DFT results

With GGA-PBE, we obtain for YZn (B₂) evaluated at 1 on the Zn-richness scale an average work function Φ_avg of 3.53 eV and a mean surface stress of 0.866 N/m.